DFT results

Q: What does r²SCAN give for a free-standing 0.64 nm thick (111) film of AlNb$_{3}$ (space group #223) (9 atomic planes, top and bottom surfaces terminated by aluminum) (remark: not checked against measurements)?
A: The excess energy over the bulk crystal (0 K, surplus atoms referred to Al metal) is 0.683 eV/atom and the excess energy per nominal surface area (0 K, surplus atoms referred to Al metal) is 1.98 J/m².